Simulation summary

antiperovskite Ni3ZnC was studied in r2SCAN+rVV10, where its volume equals 10.3 Å³ per atom.
LiGeSeS (P-1) was studied in a fit to the RPA's screening (on r2SCAN's bands), where its inverse range of the screening equals 1.17 Å⁻¹.
Within RPBE, the (101) face of intermetallic LuNiSn (Pnma) is found to have an adsorption energy of H by RPBE of -0.71 eV.
Within r2SCAN+rVV10, Rb2Te3 (rubidium telluride) (Immm) is found to have a mean surface energy of the equilibrium shape of 0.28 J/m², a share of the equilibrium shape on its main form of face of 38 %, a flatness of the equilibrium shape of 1.07, an elongation of the equilibrium shape of 1.16, a sphericity of the equilibrium shape of 0.93 and a formation energy of a 5 nm particle of -0.781 eV per atom.